Simulation summary

Task: estimate the r²SCAN result for NpOsPN (space group P4/nmm).
Answer: states at Fermi level with spin-orbit coupling 0.60 per eV per atom

Q: What does r²SCAN give for Bi2SmLi3 (space group P-3m1, #164)?
A: The states at Fermi level with spin-orbit coupling is 0.08 per eV per atom.

Q: What does r²SCAN give for AuNiBa4 (space group C2/c, #15)?
A: The states at Fermi level with spin-orbit coupling is 0.85 per eV per atom.

Q: What does r²SCAN give for Ti5GaTe2 (space group I4/mcm)?
A: The states at Fermi level with spin-orbit coupling is 0.85 per eV per atom.

Q: What does r²SCAN+rVV10 give for BiPt2Te2 (space group P63/mmc)?
A: The states at Fermi level with spin-orbit coupling is 0.46 per eV per atom.

Task: estimate the r²SCAN result for Ir5PtS8 (space group F-43m, #216).
Answer: states at Fermi level with spin-orbit coupling 0.53 per eV per atom and cohesive energy with spin-orbit coupling 4.70 eV/atom

Q: What does r²SCAN give for CaMg14Bi (space group Amm2)?
A: The states at Fermi level with spin-orbit coupling is 0.38 per eV per atom.

Q: What does r²SCAN give for Hg2MgNaF8 (space group C2/m, #12)?
A: The states at Fermi level with spin-orbit coupling is 0.31 per eV per atom.

Q: What does r²SCAN give for Sr2Pt3CuSb4 (space group P-4m2)?
A: The states at Fermi level with spin-orbit coupling is 0.35 per eV per atom.

Q: What does r²SCAN+rVV10 give for Ag4SbSe4 (space group C2/m, #12)?
A: The states at Fermi level with spin-orbit coupling is 0.31 per eV per atom.

Task: estimate the r²SCAN result for Cu3Pt4Sb (space group I4/mmm, #139).
Answer: states at Fermi level with spin-orbit coupling 0.31 per eV per atom

Task: estimate the r²SCAN result for ScZr2Au3 (space group Cmmm).
Answer: states at Fermi level with spin-orbit coupling 0.67 per eV per atom